Calculated properties

We ran RPBE ΔSCF on r2SCAN+rVV10 geometries on a surface Ti atom (bonded to H and 9 Ti; 0.1 Å below the adsorbate-free surface's top heavy atom; one of 3 alike) beside reacted SiMe2(NMe2)2 (split into C4H10NSi (on Ti), 2 × H (on Ti) and C2H6N (on Ti)) on bare Ti(0001) (coverage 0.84 per nm²) (remark: its lab check passed, but had no case like this; other products may be lower) and found that its Ti 2p3/2 binding energy (referenced to the Fermi level, calibrated to one measured line) is 453.66 eV and its ΔBE(Ti 2p3/2) vs. the substrate peak is -0.07 eV.

We ran r2SCAN+rVV10//rev-vdW-DF2 on the reaction Co(CH2CHCH2)(CO)3* → Co(CH2CHCH2)(CO)2* + CO* on Si-terminated CoSi2(111) precovered with 8.1 H per nm² (1.49 nm² cell) (remark: the same calculation in rev-vdW-DF2 missed its lab check on clean surfaces' barriers; the layer has a lower arrangement that the search missed; it binds differently on the clean surface) and found that its coverage-induced shift of the transition-state energy from its clean-surface value, both relative to the gas phase is -0.42 eV.

We ran PBEsol on HSE06 geometries on a mercury-on-aluminum substitution in 2H-aluminum nitride (charge q = +1, electron spin 1, symmetry ≈ Cs) and found that its total aluminum spin population is 0.06 electrons, its total mercury spin population is 0.20 electrons and its total nitrogen spin population is 1.74 electrons.

When the reaction O-WF5* + H2Se → O-WF4(SeH)* + HF (co-reactant's ligand exchange; following O-H* + WF6 → O-WF5* + HF; the grafted W is bonded to one O of the surface) on (101) surface of α-cristobalite SiO₂ with 4.9 Q³ silanols per nm² (lateral cell size 1.63 nm²) is calculated with rev-vdW-DF2//r2SCAN+rVV10 (remark: not checked against measurements), the reactant adsorption energy (negative if bound) is -0.39 eV, the final-state energy with the by-product desorbed, referenced to the isolated reactants is 0.57 eV, the reaction energy at the best site found, after byproduct desorption and relative to the separated reactants is 0.39 eV, the relative energy of the adsorbed product state before desorption (separated reactants = 0) is 0.11 eV and the ΔE for desorption of the volatile product is 0.47 eV.

When an individual Pd adatom at the Rh(111) B-step with triangular microfacets is calculated with transition-state theory on r2SCAN+rVV10 with PBEsol's prefactor (remark: this method missed its lab check on barriers; the slab's magnetism may be an artefact; the prefactor is assumed, and may be tenfold off), the exchange-mediated step-descent rate per path, 25 °C is 440 s⁻¹, the exchange-mediated step-descent rate per path, 100 °C is 37000 s⁻¹, the exchange-mediated step-descent rate per path, 250 °C is 5.9e+06 s⁻¹ and the exchange-mediated step-descent rate per path, 400 °C is 9.6e+07 s⁻¹.

When a near-interface O vacancy complexed with 2 F atoms at a-Al₂O₃/β-Ga₂O₃(2̄01) (0.7 Å deep in a-Al₂O₃, measured from interface 2) is calculated with HISS (remark: one site in one model; includes a wider rearrangement of the stack; the same calculation in HSE06 missed its lab check), the (+1/0) charge transition level above the VBM of β-Ga₂O₃ is 1.48 eV.

When an O atom (bonded to 3 Ga; to 2 Ga and 1 Zn without the defect; 2.47 Å from the defect) at interstitial H (charge -1; as a hydroxyl; nearest metals Ga at 2.4 Å, Ga at 2.5 Å, Ga at 2.9 Å, Ga at 3.0 Å and Ga at 3.2 Å) in amorphous Ga-Zn oxide (Ga:Zn = 5:1) is calculated with r2SCAN (remark: not checked against measurements; a learned potential made the glass; metals trap two of the electrons; includes a lasting rearrangement of the glass; without the cell's charged background, about 0.2 eV higher per unit of positive charge; with the core hole its sign may differ), the ΔEB(O 1s, initial state) with respect to the pristine-film O average is 0.06 eV and the initial-state oxygen 1s core-electron binding energy minus that of the same atom without the defect is 0.06 eV.

We ran PBEsol with a finer k-mesh on r2SCAN+rVV10 geometries on a parallel-plate capacitor of wurtzite-type Al₀.₆₇Sc₀.₃₃N(0001) with both W(110) plates grounded (8 cation planes thick, ordered alloy with zigzag chains of the rarer cation, bcc W strained to fit the film, abrupt single-domain model, with 1/3 N removed for each outermost cation at its top interface, at the bottom electrode) (remark: the same calculation in r2SCAN+rVV10 missed its lab check; includes any change in the interface's bonding) and found that its change in electron Schottky barrier height on polarization reversal (P away from minus toward the electrode) is -0.44 eV.

When gaseous Ga(allyl)3 (name: tris(allyl)gallium) is calculated with G0W0@ωB97X-D3(BJ)//ωB97X-D3(BJ) (remark: not checked against measurements), the electron binding energy of occupied level 8, numbered downward from the highest with degenerate levels taken together is 14.4 eV, the electron binding energy of occupied level 9, numbered downward from the highest with degenerate levels taken together is 14.5 eV, the electron binding energy of occupied level 10, numbered downward from the highest with degenerate levels taken together is 15.8 eV, the electron binding energy of occupied level 11, numbered downward from the highest with degenerate levels taken together is 16.0 eV, the electron binding energy of occupied level 12, numbered downward from the highest with degenerate levels taken together is 18.4 eV and the electron binding energy of occupied level 13, numbered downward from the highest with degenerate levels taken together is 21.6 eV.

When an In atom (neighbours O at 2.09, 2.11, 2.16, 2.20 and 2.21 Å; nearest metal In at 3.03 Å; 6.34 Å from the defect) at an O vacancy with one H 3.1 Å away (charge 0; as H on metal; the missing O was bonded to 2 Ga and 1 Zn; the metals nearest to the vacant site are In at 1.9 Å, Zn at 2.2 Å, Ga at 2.7 Å, In at 3.0 Å and Ga at 3.1 Å) in amorphous In-Ga-Zn oxide (In:Ga:Zn = 1:1:2) is calculated with r2SCAN (remark: not checked against measurements; a learned potential made the glass; it may ionize in a larger cell; this method's Ga and In couplings were 30 to 70% too small in two measured radicals; the isotropic part lacks core polarization; this form is never the stable one in HSE06), the ¹¹⁵In isotropic hyperfine coupling constant is 67.3 MHz, the ¹¹⁵In hyperfine coupling tensor principal component (smallest in magnitude) is 66.8 MHz, the intermediate-magnitude principal value of the ¹¹⁵In hyperfine tensor is 66.8 MHz and the largest-magnitude principal value of the ¹¹⁵In hyperfine tensor is 68.2 MHz.

We ran PBEsol on anatase TiO₂ co-doped with 1 Nd on Ti and 1 F on O sites per 16 formula units (energetically most favorable arrangement found, stress-free cell (P1), referred to ideal anatase axes with a ≤ b, mechanically clamped single-domain response at 0 K) (remark: the same calculation in r2SCAN+rVV10 missed its lab check; the cell is polar, so this may be a frozen ferroelectric's response) and found that its εr along b between E = −1 and +1 MV/cm is 65.5, its induced polarization ΔPb at 1 MV/cm (E ∥ b, polarity with the weaker response) is 5.61 μC/cm2, its charged energy density for a b-axis field of 1 MV/cm with the dielectrically stiffer polarity is 2.75 J/cm³, its induced polarization ΔP at E = 1 MV/cm in the more polarizable sense of b is 5.81 μC/cm2 and its dielectric energy density at 1 MV/cm applied in the more easily polarised sense of the b axis is 2.90 J/cm³.

When an O atom (neighbours Ga at 1.88 Å (which has 5 O), Ga at 1.97 Å (5 O), In at 2.14 Å (6 O), In at 2.26 Å (6 O)) in amorphous In-Ga-Zn oxide (In:Ga:Zn = 2:3:1) (defect-free, quenched sample 3, 1 eV broadening, energy scale calibrated to ZnO's measured peak) is calculated with r2SCAN with a full core hole (remark: such values missed their lab check; a learned potential made the glass), the X-ray absorption onset E_onset at the O K edge (0.25 Mb criterion) is 532.53 eV, the intensity-weighted mean energy of the O K-edge absorption (528–548 eV) is 539.21 eV, the photon energy of the 1st of 4 absorption maxima at the oxygen K edge is 534.1 eV, the O K-edge photoabsorption peak location (no. 2 of 4) is 537.5 eV, the hν at O K-edge XAS peak 3 of 4 is 542.0 eV and the photon energy of the 4th of 4 absorption maxima at the oxygen K edge is 546.0 eV.

We ran transition-state theory on r2SCAN+rVV10 on the reaction O-H* + Si2Cl6 → O-Si(SiCl3)Cl2* + HCl (first ligand exchange; SiCl3 = trichlorosilyl) on Si(100)-2×1 surface with one OH and one H per dimer and all OH groups aligned on one side of the row (lateral cell size 1.18 nm²) (remark: this method missed its lab check on barriers; a higher saddle may lie on the way; a lower path may exist) and found that its log10(k/s⁻¹) from the adsorbed state at 300 °C is 7.7 and its log10(k/s⁻¹) from the adsorbed state at 400 °C is 8.3.

When an O atom (bonded to 2 In and 2 Ga; 3.32 Å from the defect) at interstitial H (charge +1; as a hydroxyl; nearest metals Ga at 2.3 Å, In at 2.7 Å, Ga at 3.1 Å, In at 3.3 Å and Ga at 3.3 Å) in amorphous In-Ga oxide (In:Ga = 1:2) is calculated with r2SCAN (remark: not checked against measurements; a learned potential made the glass; without the cell's charged background, about 0.2 eV higher per unit of positive charge; with the core hole its sign may differ), the ΔEB(O 1s, initial state) with respect to the pristine-film O average is 0.37 eV and the initial-state oxygen 1s core-electron binding energy minus that of the same atom without the defect is 0.05 eV.

We ran HSE06 on the scandium–scandium complex (Sc_Hf–Sc_Hf) in HfZrO₄ (HZO) [Pc] (polar orthorhombic phase, Hf and Zr in alternate (001) planes, charge -1, spin 1/2, about C1 symmetry, nucleus: O with 2 Sc at 2.15 to 2.25 Å and 1 Zr at 2.25 Å, with the most spin) (remark: this charge is never the stable one) and found that its Fermi contact hyperfine coupling a_iso of ¹⁷O is -45.6 MHz, its anisotropic ¹⁷O hyperfine coupling constant b (A∥ = a + 2b) is -124 MHz, its quadrupolar coupling constant χ of oxygen-17 is -14.5 MHz, its EFG asymmetry parameter η is 0.10, its spin density integrated over the atom's Voronoi cell is 0.841 electrons and its PAW-sphere s spin population of the atom is 0.012 electrons.

We ran HSE06 on r2SCAN geometries on an O atom (bonded to 4 In; 3.25 Å from the defect) at two interstitial H from a split H2 (charge 0; as one H on metal and a hydroxyl; the metals nearest to either H are In at 1.9 Å, In at 2.1 Å, In at 2.6 Å, In at 2.6 Å and In at 3.1 Å) in amorphous In₂O₃ (remark: such values missed their lab check; a learned potential made the glass; includes a lasting rearrangement of the glass) and found that its NQCC C_Q for ¹⁷O is -2.23 MHz.